According to rev-vdW-DF2//r²SCAN+rVV10, the etch step (*O)3SiCl + HCl(g) + H2O(g) → (*O)2SiCl2 + *OH + H2O(g) (HCl breaking the Si-O back bond, with H2O as the proton's relay) on α-cristobalite SiO2(101) with 4.9 Cl per nm² (1.63 nm² cell) (remark: r2SCAN+rVV10 missed its lab check on barriers; a better way to the gas may need less) has an overall activation barrier including desorption (largest uphill energy difference from any state to a later one) of 1.86 eV.
At the RPBE//r²SCAN+rVV10 level, the reaction Si-H* + Sb(OEt)3 → Si-Sb(OEt)2* + EtOH (ligand exchange on a hydrogen-ended surface) on dimerized Si(100)-(2×1), θ(H) = 1 ML, one H on every dimer atom (1.18 nm² surface cell) (remark: not checked against measurements; includes a rearrangement after desorption) shows an overall barrier height, largest energy difference between any state and a later, higher one, counting desorption of 1.43 eV.
According to rev-vdW-DF2, B migration (inward) at PtSi(011) (Si termination) (a, b, c labelled so that b < a < c, 1.3 B atoms per square nanometre, from the lowest-energy site no deeper than 2.37 Å to the lowest-energy site between 2.37 and 4.73 Å deep) (remark: not checked against measurements; a host atom moved far off its site) has an overall activation energy (no ZPE) of 1.30 eV, a zero-point energy correction to the barrier of -0.02 eV and a rate prefactor ν at 300 °C of 7.8e+12 s⁻¹.
At the ωB97M-V//r²SCAN+rVV10 level, the ligand transfer F* + GeCl4 → Cl* + GeFCl3, which hands Cl to a top Al atom (originally bonded to 2 O and 2 F) on F-terminated α-Al2O3(0001) (10.2 F/nm²) (1.37 nm² surface cell) (remark: r2SCAN+rVV10 missed its lab check on barriers; a more strongly bound state lies off this path; the starting site has a lower form) shows a maximum energy climb along the path through desorption, from any state to a later one of 0.74 eV.
At the r²SCAN+rVV10 level, the ligand transfer F* + AlCl(CH3)2 → CH3* + AlFCl(CH3), which hands CH3 to a top Hf atom (originally bonded to 6 F; already with 2 CH3 in place of as many F) on HfF4 (100) (1.52 nm² surface cell) (remark: this method missed its lab check on barriers; a lower path may exist; other bonds change too; the barrier may be largely the molecule's release from another site; the product has a lower form) shows a maximum energy climb along the path through desorption, from any state to a later one of 3.25 eV.
At the r²SCAN+rVV10 on rescaled rev-vdW-DF2 geometries level, Cl diffusion into the Al/Ni-terminated NiAl(110) surface (Cl coverage 1.4 nm⁻², inward, lowest-energy surface site → lowest-energy site at 2.15–4.3 Å depth) (remark: not checked against measurements; the saddle leads to a state with a displaced host atom) shows an overall activation energy (no ZPE) of 7.55 eV.
At the RPBE//r²SCAN+rVV10 level, the etch step (*N)SnF3 + HCl(g) → *NH + SnClF3(g) (HCl breaking the last Sn-N back bond; once the site has reacted with 2 HF; Sn in place of the reacting Si atom; the site also has a dative bond to *NH; the site also has a dative bond to *NH2) on β-phase Si3N4 (0001) surface functionalized with NH2 at 6.0 groups/nm² and NH at 6.0 groups/nm² (1.50 nm² surface cell) (remark: r2SCAN+rVV10 missed its lab check on barriers; a higher saddle may lie on the way; the saddle covers only a later part of the step) shows an overall activation barrier including desorption (largest uphill energy difference from any state to a later one) of 1.16 eV.
According to rev-vdW-DF2, outward S diffusion at the Si-terminated h-MoSi2(10-11) surface (1.4 S atoms/nm², from the most stable subsurface site within 2.15 Å of the surface to the most stable surface site) (remark: not checked against measurements; a host atom moved far off its site; metastable, as a structure with a displaced host atom lies over 1 eV lower; a lower minimum on the inner side makes the barrier from there higher; the saddle leads to a state with a displaced host atom) has an overall activation energy (no ZPE) of 0.05 eV, a zero-point energy correction to the barrier of -0.01 eV and a rate prefactor ν at 300 °C of 4.9e+12 s⁻¹.
According to RPBE//r²SCAN+rVV10, the etch step *Ga + *AsH + HF(g) + NH3(g) → *Ga-F + *AsH-H + NH3(g) (HF splitting its H-F bond over Ga and AsH, with NH3 as the proton's relay) on GaAs(110) with one OH on each top Ga and one H on each top As (1.35 nm² surface cell) (remark: not checked against measurements; a better way to the gas may need less; other bonds change too; the surface is metastable, as it has a lower form) has a maximum energy climb along the path through desorption, from any state to a later one of 1.76 eV.
According to rev-vdW-DF2//r²SCAN+rVV10, the ligand transfer F* + BF2Cl → Cl* + BF3, which hands Cl to a top Li atom (originally bonded to 5 F) on LiF (100) (1.18 nm² surface cell) (remark: r2SCAN+rVV10 missed its lab check on barriers; a lower path may exist; the product has a lower form; the saddle may be that of another motion) has a maximum energy climb along the path through desorption, from any state to a later one of 1.99 eV.
According to RPBE//r²SCAN+rVV10, the etch step *ZnF2 + *O + HF(g) + HF(g) → *ZnF2-F + *O-H + HF(g), where F is shared with Zn and Zn (HF splitting its H-F bond over ZnF2 and O, with a second HF as the proton's relay) on fluorinated w-ZnO(0001) bearing 5.6 bridging F per nm² (1.08 nm² surface cell) (remark: not checked against measurements; a barrierless path may exist; a higher saddle may lie on the way; other bonds change too; the polar slab has an unscreened field; the saddle covers only a later part of the step) has an overall activation barrier including desorption (largest uphill energy difference from any state to a later one) of 0.78 eV.
According to r²SCAN+rVV10, the reaction O-H* + O-Ta(NMe2)4* → (O)2Ta(NMe2)3* + HNMe2 (later ligand exchange; following O-H* + Ta(NMe2)5 → O-Ta(NMe2)4* + HNMe2; the grafted Ta is bonded to two O and one OH of the surface) on hydroxylated monoclinic-phase HfO2(001) at 7.6 bridging OH per nm² (1.06 nm² supercell) (remark: this method missed its lab check on barriers; a higher saddle may lie on the way; other bonds change too; the path ends above the lowest product, and the step's own rise may be far lower) has a largest energy rise from any state to any later state along the reaction coordinate, including product desorption of 0.90 eV.
According to RPBE//r²SCAN+rVV10, the etch step *Al + *OH + HCl(g) → *Al-Cl + H2O(g) (HCl turning OH into H2O) on AlN(0001), with OH on three in four of the top Al atoms and H2O on the rest (1.00 nm² cell) (remark: not checked against measurements; a higher saddle may lie on the way; includes a rearrangement after desorption; other bonds change too; the polar slab has an unscreened field; the saddle covers only a later part of the step; the saddle may be that of another motion; the surface is metastable, as it has a lower form) has an overall activation barrier including desorption (largest uphill energy difference from any state to a later one) of 0.83 eV.
According to rev-vdW-DF2, F in-diffusion at Si-terminated tetragonal WSi2(112) (most weakly bound F adatom at a coverage of 4.8 atoms/nm² (4 per cell), the rest remaining adsorbed, from its most stable surface site to its most stable subsurface site within 2.15 Å of the surface) (remark: not checked against measurements; the saddle leads to a state with another adatom moved) has an overall activation energy (no ZPE) of 4.93 eV, a zero-point energy correction to the barrier of -0.01 eV and a rate prefactor ν at 300 °C of 9.7e+11 s⁻¹.
According to rev-vdW-DF2, H migration (inward) at ZrSi2(021) (Si termination) (setting with b > a > c, 1.6 H per nm², inward path from the most stable surface site to the most stable site up to 2.58 Å deep) (remark: not checked against measurements) has an overall activation energy (no ZPE) of 0.83 eV, a zero-point energy correction to the barrier of -0.01 eV and a rate prefactor ν at 300 °C of 7.4e+12 s⁻¹.
According to HSE06-D3(BJ)//r²SCAN+rVV10, the reaction O-H* + (O)2Zr(NEtMe)2* → (O)3Zr(NEtMe)* + HNEtMe (later ligand exchange; following O-H* + Zr(NEtMe)4 → O-Zr(NEtMe)3* + HNEtMe and then O-H* + O-Zr(NEtMe)3* → (O)2Zr(NEtMe)2* + HNEtMe; the grafted Zr is bonded to four O of the surface) on hydroxylated monoclinic-phase ZrO2(-111) at 4.5 bridging OH per nm² (1.33 nm² supercell) (remark: r2SCAN+rVV10 missed its lab check on barriers; may be largely strain; the path ends above the lowest product, and the step's own rise may be far lower) has a largest energy rise from any state to any later state along the reaction coordinate, including product desorption of 1.75 eV.
According to rev-vdW-DF2, inward diffusion of N at the Sc-terminated ScSi(010) surface (axes c < a < b, 1.7 N atoms/nm², from its most stable site on the surface to that up to 2.15 Å deep) (remark: not checked against measurements; run without spin, though it may be magnetic) has an overall activation energy (no ZPE) of 1.60 eV, a zero-point energy correction to the barrier of 0 eV and a rate prefactor ν at 300 °C of 5.3e+12 s⁻¹.
At the r²SCAN+rVV10 on rescaled rev-vdW-DF2 geometries level, outward N diffusion at NbSi2(10-12) (Si-terminated) (N adlayer at 4.9 at./nm² (5 at./cell), only the most weakly held atom starting below the surface, from its energetically preferred site within a depth of 2.15 Å to its preferred surface site) (remark: not checked against measurements) shows an overall activation energy (no ZPE) of 0.70 eV.
According to rev-vdW-DF2//r²SCAN+rVV10, the etch step *PH2 + *PH → *P + PH3(g) (PH3 forming from PH2 and a neighbouring PH; once the site has reacted with 3 HF) on bare (110) facet of InP (1.47 nm² surface cell) (remark: not checked against measurements; a better way to the gas may need less; a higher saddle may lie on the way; the initial surface may have a lower form; the reference surface relaxed to a lower form; the saddle covers only a later part of the step) has a maximum energy climb along the path through desorption, from any state to a later one of 1.57 eV.
According to rev-vdW-DF2, outward F diffusion at TaSi2(10-12) (Si-terminated) (F adlayer at 4.9 at./nm² (5 at./cell), only the most weakly held atom starting below the surface, from its energetically preferred site within a depth of 2.15 Å to its preferred surface site) (remark: not checked against measurements; a host atom moved far off its site) has an overall activation energy (no ZPE) of 0.33 eV, a zero-point energy correction to the barrier of -0.01 eV and a rate prefactor ν at 300 °C of 4.9e+12 s⁻¹.
At the rev-vdW-DF2 level, inward transport of oxygen atoms at the (111)-oriented platinum surface (most weakly bound O adatom at a coverage of 10.6 atoms/nm² (5 per cell), the rest remaining adsorbed, from its most stable surface site to its most stable subsurface site within 2.15 Å of the surface) (remark: not checked against measurements; the layer reconstructs the surface, and other reconstructions may be lower) shows an overall activation energy (no ZPE) of 1.79 eV, a zero-point energy correction to the barrier of -0.03 eV and a rate prefactor ν at 300 °C of 8.7e+12 s⁻¹.
At the r²SCAN+rVV10 on rescaled rev-vdW-DF2 geometries level, inward diffusion of O at the Al-terminated γ-TiAl(110) surface (indices of the four-atom cell, the most weakly bound atom of an adsorbed layer of 10.2 O atoms/nm² (7 per cell), with the others left on the surface, from its most stable site up to 2.15 Å deep to that 2.15 to 5 Å deep) (remark: not checked against measurements; the slab may have a lower magnetic state; metastable, as a structure with another adatom moved lies lower) shows an overall activation energy (no ZPE) of 1.42 eV.
According to rev-vdW-DF2//r²SCAN+rVV10, the etch step *RuO + *F → RuOF(g) (the Ru is an adatom, and takes F from the terrace) on Ru(10-10) bearing 4.4 terrace F per nm² (0.92 nm² surface cell) (remark: not checked against measurements; its electronic state is in doubt; r2SCAN+rVV10's magnetism here may be an artefact; the open-shell product is less sure; the saddle may be that of another motion) has a maximum energy climb along the path through desorption, from any state to a later one of 5.37 eV.
At the r²SCAN+rVV10 on rescaled rev-vdW-DF2 geometries level, outward diffusion of F at the Si/Ti-terminated Ti5Si3(0001) surface (the most weakly bound atom of an adsorbed layer of 4.2 F atoms/nm² (2 per cell), with the others left on the surface, from its most stable site 2.15 to 4.3 Å deep to that up to 2.15 Å deep) (remark: not checked against measurements; the slab may have a lower magnetic state) shows an overall activation energy (no ZPE) of 2.43 eV.